Simulation summary

| compound | functional | remark | result |
|---|---|---|---|
| a-Al₂O₃ covered by NiSi | r²SCAN with HSE06 band edges | a learned potential made the glass; doubtful | hole barrier 3.949 eV |
| cubic AlP(110)/orthorhombic GdAlO₃(001) heterostructure | r²SCAN+rVV10 with HSE06 band edges | 4f levels left out | valence offset (film less substrate) 3.17 eV; conduction offset (film less substrate) -1.40 eV |
| P-3m1 ZrS2(0001) on P63/mmc MoTe2(0001) | r²SCAN+rVV10 with HSE06 band edges | - | valence offset (film less substrate) -0.76 eV; conduction offset (film less substrate) -0.30 eV |
| InAsP (P fraction 0.875)/InGaAs (In fraction 0.375) interface, strained to InP (001) | HSE06 + SOC | - | electron barrier from the first layer into the second -0.236 eV; hole barrier from the first layer into the second -0.396 eV; calculated first layer's gap 1.234 eV; calculated second layer's gap 0.602 eV |
| BaF₂(111) with a Cu(111) overlayer | r²SCAN+rVV10 | - | spacing 2.43 Å |
| NbC(110) with a RuAl(110) overlayer | r²SCAN+rVV10 | - | work of separation 4.14 J/m²; work of adhesion (at most twice the metal's surface energy) 4.14 J/m²; contact angle 58 degrees; spacing 1.82 Å |
| Rh₂Si contact on GaSb(110) | r²SCAN | - | interface energy 0.69 J/m² |
| β-AlIn0.25Ga0.75O3/β-Al0.75Ga1.25O3 on β-AlIn0.25Ga0.75O3(010) | a dielectric-dependent hybrid + SOC | this method failed a lab check: barrier for holes | hole barrier from the first layer into the second -0.112 eV |